compound & space group & measured & method & electrical resistivity at 300 K [micro-ohm cm] \\
\hline
Hf4BiAsP2 & P-6m2 & - & r2SCAN meta-GGA & 35.0 \\
WC-type RuB & - & - & r2SCAN meta-GGA & 6.6 \\
Nb-W compound NbW$_{5}$ & Cmmm, #65 & - & r2SCAN meta-GGA & 4.8 \\
Sc$_{3}$As$_{2}$Te & P6$_{3}$/mmc, #194 & - & r2SCAN meta-GGA & 21.0 \\
BaIrGe3 & I4mm & - & r2SCAN meta-GGA & 29.0 \\
epsilon-Fe$_{3}$C & - & Fe3C (cementite, Pnma): resistivity 140 μΩ cm (293 K) & DFT (PBEsol) & 25.0 \\
β-V$_{2}$O$_{5}$P & I4$_{1}$/amd, #141 & - & DFT (PBEsol) & 300.0 \\
half-Heusler MgNiBi & F-43m & - & r2SCAN meta-GGA & 9.9 \\
Heusler VCo$_{2}$Si & - & - & DFT (PBEsol) & 65.0 \\
Y-Sn compound YSn$_{2}$ & Cmcm, #63 & - & PBEsol + spin-orbit coupling & 21.0 \\
Zr-Au-In compound Zr$_{6}$AuIn & Pm-3, #200 & - & PBEsol + spin-orbit coupling & 41.0 \\
Th-Pt-In compound ThPtIn & P-62m, #189 & - & PBEsol + spin-orbit coupling & 51.0 \\